tetragonal La₂RhPdP₂O₂ (P4̄m2, tetragonal); DFT (r2SCAN) (remark: metallic, and in good metals electrons carry most of the heat); bulk/shear modulus ratio 2.34; v_l 4.83 km s⁻¹; S-wave velocity V_S 2.52 km s⁻¹; average sound velocity 2.82 km s⁻¹; Debye temp. 321 K; minimum lattice thermal conductivity κ_min 0.81 W/(m K)
hexagonal Ni₃Al₂ (P6₃/mmc, hexagonal); DFT (r2SCAN); d_NN(Ni–Al) 2.42 angstrom
monoclinic La₂ScCrS₆ (P2₁/c, monoclinic); DFT (r2SCAN); energy above the hull (EAH) 13 meV per atom; cohesive energy per atom 5.39 eV atom⁻¹; density 4.35 g/cm^3
Ba2AuGeSi2 (Fmmm); DFT (r2SCAN); elastic modulus c11 141 GPa; elastic modulus c12 24.7 GPa; elastic modulus c13 29.6 GPa; elastic modulus c22 97.9 GPa; elastic modulus c23 26.6 GPa; elastic modulus c33 136 GPa